Calculated properties

| formula | case | theory | remark | quadrupole coupling C_Q of ¹¹⁵In [MHz] |
|---|---|---|---|---|
| amorphous InGaZnO4 (a-InGaZnO4) | In atom (bonded to 6 O at 2.12 to 2.52 Å), defect-free, melt-quenched sample 6 | LAK on r2SCAN geometries | such values missed their lab check, which had only other elements; a learned potential made the glass | -180 |